Formula	Case	Method	Remark	Ga 2p core-level binding energy shift relative to the Ga average in the defect-free film [eV]
a-InGaZnO$_{4}$ at a low density of 4.75 g/cm³	Ga atom (neighbours O at 1.85, 1.86, 2.02 and 2.09 Å; H at 1.72 Å; nearest metal Zn at 2.91 Å; 1.72 Å from the defect) at interstitial H (charge -1; as H on metal; nearest metals Ga at 1.7 Å, Zn at 1.7 Å, Zn at 3.4 Å, In at 3.6 Å and Zn at 3.6 Å)	LAK ΔSCF on r2SCAN geometries	not checked against measurements; a learned potential made the glass; usually not the lowest form at this charge; without the cell's charged background, about 0.2 eV higher per unit of positive charge	-0.47